Calculated properties

[r²SCAN+rVV10] Sr₃VN₃ (strontium vanadium nitride) (Cmcm), neutral missing vanadium atom (Va_V), supercell of 28 atoms: total magnetic moment per cell = 3 Bohr magnetons, maximum local spin moment = 0.514 Bohr magnetons
[EV93] ilmenite-type magnesium metagermanate (R3̄), molybdenum substitutional on magnesium (Mo_Mg), substituted fraction x = 1/8: total magnetic moment per cell = 2.074 Bohr magnetons, maximum local spin moment = 1.851 Bohr magnetons